First-principles data

HISS predicts that interstitial H near the interface of amorphous Al2O3 on bixbyite In2O3(001) (2.1 Å into the bixbyite In2O3 from interface 1, bonded to 1 O at charge +1, bonded to 1 In at charge -1, Fermi level at the VBM of bixbyite In2O3, against H2 molecules) (remark: one site in one model; not checked against measurements) has a formation energy (charge 0) of 2.60 eV. r2SCAN on HSE06 geometries gives a nearest-neighbor Al_Hf–Al_Hf pair in o-HfO2 (space group Pca2_1, orthorhombic) (charge -1, spin 1/2, about C1 symmetry, nucleus: Hf with 7 O at 2.05 to 2.31 Å, 3.56 Å from the atom with the most spin) (remark: this charge is never the stable one; the electron may be partly the host's own) a net spin on the atom (in its Voronoi cell) of 0.001 electrons. PW6B95-D3(BJ)//ωB97X-D3(BJ) predicts that the product complex of the gas-phase abstraction Ti(N(CH3)2)2Cl2 + SiH3 → Ti(N(CH3)2)2Cl + SiH3Cl (spin multiplicity 2) (remark: not checked against measurements) has an enthalpy at 298 K relative to the separated reactants of -59.6 kJ/mol. ωB97M-V/SMD//B3LYP-D4 gives the third transition state in the aqueous cleavage of the Si-Ge bond of SiH-Ge at a corner of a ten-atom cage cut from silicon and capped with H, as on a (111) face, with Si elsewhere (a cluster model of SiGe) by water (3 further explicit waters, in pure water, associative path; at this point: 2 H transfers) an intrinsic atomic orbital charge on the central Si of 0.65 e and an intrinsic atomic orbital charge on the leaving Ge of -0.24 e. r2SCAN on r2SCAN+rVV10 geometries gives intact adsorbed Ti(NMe2)4 on pristine (0001) facet of β-phase Si3N4 (adsorbed at an areal density of 0.67/nm²) (remark: the surface is metastable, as it has a lower form; at best metastable, as a reacted form is lower) a shift of the vacuum level by the adsorbate (relative to the adsorbate-free surface) of -2.32 eV. rev-vdW-DF2 gives an ordered monolayer of C6H6O (R-OH → RO* + ½ H2, R = phenyl) on clean Ir(111) (remark: not checked against measurements; a thicker slab probably binds a little more strongly; a small difference, which magnifies errors; at one density or more, a ring has leant over, and binds through its carbons) a reaction energy per added molecule (on going from 3.93 to 4.49 per nm², negative if favourable) of 4.2 eV. DFT (PBEsol) gives a (110) superlattice of perovskite SrTiO3 and SrHfO3 (3 and 1 cation planes in turn, stress-free, space group P21, pseudocubic axes a ≤ b) (remark: the same calculation in r2SCAN+rVV10 missed its lab check; the cell is polar, so this may be a frozen ferroelectric's response; omits the quantum motion that keeps real SrTiO3 non-polar) a soft-mode frequency along a of 43 cm-1, a soft-mode frequency along b of 43 cm-1, a soft-mode frequency along c of 124 cm-1, a soft-mode share of the ionic permittivity along a of 0.10, a soft-mode share of the ionic permittivity along b of 0.14 and a soft-mode share of the ionic permittivity along c of 0.11. DD-RSH-CAM gives Hf on In's site in InAlP2 (space group P-4m2) a distance from the Hf atom to its nearest neighbour, P (charge +1) of 2.50 Å, a displacement of the Hf atom from the lattice site (charge +1) of 0.02 Å, a distance from the Hf atom to its nearest neighbour, P (charge 0) of 2.54 Å and a displacement of the Hf atom from the lattice site (charge 0) of 0.03 Å. DD-PBE0 on r2SCAN geometries gives an excess Ga atom in non-crystalline La2O3 (E_F = E_g/2 above the VBM) (remark: not checked against measurements; a learned potential made the glass; this method may prefer other sites) a most stable charge state of 3 e. LAK on r2SCAN geometries gives an O atom (bonded to 1 In and 2 Ga; 3.45 Å from the defect) at an O vacancy holding one H (charge +1; as H on metal; the missing O was bonded to 1 In and 2 Ga; nearest metals Ga at 1.6 Å, In at 2.1 Å, Ga at 2.1 Å, In at 3.5 Å and Ga at 3.7 Å) in amorphous In-Ga mixed oxide with a molar In-to-Ga ratio of 1:1 (remark: such values missed their lab check; a learned potential made the glass) a quadrupole coupling C_Q of ¹⁷O of 5.13 MHz. DFT (PBEsol) predicts that Pd on W's site at the ⟨100⟩ edge dislocation in W (space group Im-3m) (Burgers vector ⟨100⟩, line along ⟨011⟩, glide plane (011), one defect per 8.9 Å of line) has a distance from Pd to its nearest atom (in the bulk) of 2.76 Å and a Löwdin charge of Pd (in the bulk) of 0.34 e. DD-r2SCAN gives Ca on Ga's site next to Mg on Ga's site in wurtzite GaN (space group P63mc) (in its lowest form at each charge) (remark: not checked against measurements) a transition level above valence band (0/-1) of 0.68 eV, a pressure coefficient of the transition level's height above the valence band (0/-1) of -3 meV/GPa and a pressure coefficient of the transition level's depth below the conduction band (0/-1) of 40 meV/GPa. r2SCAN meta-GGA predicts that the Pt_Ba defect in rhombohedral BaTiO3 (remark: the spin is unsure; this charge state isn't settled) has a local moment on the Pt atom (charge +5, in its PAW sphere) of 0.19 μB and a local moment on the Pt atom (charge +1, in its PAW sphere) of 0.56 μB. HSE06 hybrid DFT predicts that nitrogen on the oxygen site near the interface of a-HfO2 on a-InGa3Zn2O8 (2.3 Å deep in a-InGa3Zn2O8, measured from interface 1) (remark: one site in one model; a metastable level; the glass itself may hold the carrier; includes a wider rearrangement of the stack; its depth differs with its charge; this method missed its lab check) has a transition level above valence band of amorphous InGa3Zn2O8 (+4/+3) of 2.37 eV. rev-vdW-DF2 gives the reaction Ta(NH3)Cp(CO)4* → TaCp(CO)4* + NH3* on N-terminated ε-TaN(10-11) a Ta-N distance in the transition state (breaking bond) of 3.47 Å, a magnitude of the transition state's imaginary frequency (rigid slab) of 95 cm-1, a net Bader charge on the adsorbate in the transition state of -3.14 e and a zero-point correction to the forward barrier of -0.07 eV. HSE06 on r2SCAN geometries predicts that an O atom (bonded to 2 In and 1 Ga; 3.68 Å from the defect) at an O vacancy holding two H (charge +2; as one H on metal and a hydroxyl; the missing O was bonded to 2 In and 2 Ga; nearest metals Ga at 1.8 Å, Ga at 1.9 Å, In at 2.7 Å, In at 3.2 Å and Ga at 3.5 Å) in amorphous In-Ga mixed oxide with a molar In-to-Ga ratio of 2:1 (remark: such values missed their lab check; a learned potential made the glass; includes a lasting rearrangement of the glass) has a quadrupole coupling C_Q of ¹⁷O of 5.67 MHz.